Calculated properties

crystal	space group	functional	formation energy per atom [eV per atom]
V$_2$Nb$_2$CN$_3$	Amm2, No. 38	DFT (PBEsol)	-1.0